Simulation summary

YZrNi2 (P21/m) / DFT (r2SCAN) / crystal density: 6.78 g/cm³ / decomposition energy (negative if stable): 7 meV per atom / DOS at EF: 0.68 per eV per atom
samarium zirconate (Fd3̄m) / hybrid DFT (HSE06) (remark: 4f levels left out) / computed minimum vertical gap between the valence and conduction bands: 4.88 eV / bandgap calculated with spin–orbit coupling (SOC): 4.82 eV
Na₂InAlSe₄ (I4̄2m) / DFT (r2SCAN) / net magnetic moment μ: 0.00 Bohr magnetons per atom
Ta₄Nb₃Te₁₄ (C2/m) / r2SCAN+rVV10 / computed Eg: 0.00 eV